Calculated properties

PtS$_{6}$SnTi [No. 146], at 6 GPa by r2SCAN+D3(BJ) (remark: without LO-TO splitting) => highest optical phonon frequency at Γ 353 cm-1
B2 MnNi [No. 221], +3% uniaxial strain along [001] by HSE06 (remark: without LO-TO splitting) => highest optical phonon frequency at Γ 252 cm-1
Al5As3P2 [R3m] by PBEsol (remark: without LO-TO splitting) => highest optical phonon frequency at Γ 449 cm-1
Na2GeMoN4 [I-4] by PET-OMat-S+D3(BJ) (machine-learned potential) (remark: without LO-TO splitting) => highest optical phonon frequency at Γ 941 cm-1
CdZnO2 [Pmn21] by PBEsol (remark: without LO-TO splitting) => highest optical phonon frequency at Γ 525 cm-1
hcp gold, -1% uniaxial strain along [11-20] by EAM (force field) (remark: without LO-TO splitting) => highest optical phonon frequency at Γ 127 cm-1
Al$_{3}$Cu$_{2}$W$_{3}$ [No. 156] by PET-OMat-S (machine-learned potential) (remark: without LO-TO splitting) => highest optical phonon frequency at Γ 353 cm-1
NaAlAsH [P63mc], -2% uniaxial strain along [11-20] by PBEsol (remark: without LO-TO splitting) => highest optical phonon frequency at Γ 1603 cm-1
AlGa$_{2}$N$_{2}$P [No. 8] by r2SCAN (remark: without LO-TO splitting) => highest optical phonon frequency at Γ 665 cm-1
FeCd2Ag [P4/mmm], +3% biaxial strain in the (001) plane, other dimensions held by MACE-MPA-0 (machine-learned potential) (remark: without LO-TO splitting) => highest optical phonon frequency at Γ 162 cm-1
NbSe [P-6m2] by HSE06 (remark: without LO-TO splitting) => highest optical phonon frequency at Γ 280 cm-1
K$_{3}$LuNb$_{2}$O$_{8}$ [No. 164] by PBEsol (remark: without LO-TO splitting) => highest optical phonon frequency at Γ 885 cm-1